compound  case  theory  result
rock salt Al0.67Sc0.33N with Mg on 2.08% of the cation sites and Si on 2.08% of the cation sites  stress-free, one quasi-random Al30Sc16SiMgN48 cell  r2SCAN+rVV10  ECN of Al 5.8; mean bond length around Al 2.067 Å; ECN of Sc 5.9; mean bond length around Sc 2.162 Å; ECN of Mg 5.9; mean bond length around Mg 2.151 Å
rock salt AlN with Sr on 12.5% of the cation sites and Hf on 12.5% of the cation sites  stress-free, one quasi-random Al36Sr6Hf6N48 cell  r2SCAN+rVV10  ECN of Al 4.7; mean bond length around Al 1.999 Å; ECN of Hf 5.6; mean bond length around Hf 2.186 Å; ECN of Sr 5.7; mean bond length around Sr 2.461 Å